Computed values

Formula; Space group; Functional; Calculated smallest direct gap [eV]
rhombohedral Ca2ZnWO6; #146; HSE06; 4.887
hexagonal RuN3O3Br; #186; HSE06+D3; 2.184